Simulation summary

DFT-r2SCAN gives a (311)-oriented ZrTi₂O₆ surface (Pbcn) a γ_surf of 1.17 J/m². DFT-PBEsol gives a (213̄1)-oriented CrTa₁₁N₁₂ surface (R32) a γ_surf of 3.21 J/m². DFT-r2SCAN predicts that a (101)-oriented AgAlGeSe₄ surface (I4̄) has a γ_surf of 0.45 J/m². r²SCAN+rVV10 gives the (010) surface of NbSeS (Pnnm) a γ_surf of 0.19 J/m². DFT-r2SCAN gives the (0001) surface of Mn2Co3Al (P-3m1) a γ_surf of 2.74 J/m². DFT-r2SCAN predicts that a (213̄1)-oriented GdIr₃B₂ surface (P6/mmm) has a γ_surf of 2.14 J/m². DFT-r2SCAN predicts that the (001) surface of RbYP2O7 (P21/c) has a γ_surf of 0.51 J/m². DFT-r2SCAN predicts that a (112)-oriented Rh₆CuIn₅ surface (Cmmm) has a γ_surf of 1.67 J/m². DFT-r2SCAN gives a (103)-oriented UCo₂Si₂ surface (I4/mmm) a γ_surf of 1.87 J/m². DFT-r2SCAN predicts that the (001) surface of RaNb2O6 (P21/c) has a γ_surf of 0.73 J/m². DFT-r2SCAN gives a (001)-oriented CaMg₃Zn₁₂Te₁₆ surface (I4̄m2) a γ_surf of 0.39 J/m². DFT-r2SCAN predicts that the (10-10) surface of hexagonal ZrP (P63/mmc) has a γ_surf of 1.37 J/m². r²SCAN+rVV10 gives a (021)-oriented Li₂SrI₄ surface (Cmmm) (remark: perhaps lowered by a distortion) a γ_surf of 0.25 J/m². DFT-r2SCAN gives the (010) surface of CaTi2N3 (Immm) a γ_surf of 1.28 J/m². DFT-r2SCAN predicts that a (110)-oriented Co₃Ge₅Si surface (C2/m) has a γ_surf of 1.14 J/m². DFT-r2SCAN gives the (31-1) surface of Zr2Cu (C2/m) a γ_surf of 1.68 J/m². DFT-r2SCAN gives a (0001)-oriented D019 Fe₃Ge surface (P6₃/mmc) a γ_surf of 1.64 J/m². DFT-r2SCAN gives a (111)-oriented HfZrIr surface (Fmmm) a γ_surf of 1.94 J/m². DFT-r2SCAN gives a (221) slab of Ca₂BiO₂(AsO₄) (Cmc2₁) a γ_surf of 0.77 J/m². r²SCAN+U predicts that a (001)-oriented NiMnV₄O₁₂ surface (P1̄) has a γ_surf of 0.61 J/m². DFT-r2SCAN gives a (110)-oriented ZnTiNb₂O₈ surface (C2/c) a γ_surf of 0.99 J/m². DFT-r2SCAN predicts that a (101)-oriented Ni₁₄ZnSi surface (I4/mmm) has a γ_surf of 2.36 J/m². DFT-r2SCAN predicts that the (110) surface of GeVO(PO4) (Pna21) has a γ_surf of 0.40 J/m². DFT-r2SCAN gives a (001)-oriented ordered Zr₀.₇₅Ti₀.₂₅Zn surface (P4/mmm) a γ_surf of 2.00 J/m².